Computed values

Crystal & Symmetry & System & Theory & Remark & Result \\
\hline
In2O3 (Ia-3) doped on In sites at an atomic ratio Ce/(Ce + In) = 6.25% (1.9×10²¹ cm⁻³) & - & periodic array of neutral dopants, site beside 6 O, at the undoped r2SCAN lattice, site symmetry 2, no spin-orbit coupling & TASK on r2SCAN geometries & the same calculation in HSE06 missed its lab check; another form is close in energy, and other methods may prefer it; dopant states pin the Fermi level, so the carrier count is an estimate & Moss–Burstein shift from rigid-band filling of the pure host to the same electron concentration 0.884 eV; optical effective mass of the undoped host in the rigid-band approximation at the same electron concentration 0.361 mₑ; unscreened plasma frequency ħω_p (rigid-band model of the undoped host, same electron density) 1.53 eV \\
luzonite Ga3AlAs4 & P-43m & Pd on Ga's site, an ordered alloy & DD-RSH-CAM & - & luminescence band width at 300 K for capture of a hole by the defect with charge -2 0.24 eV \\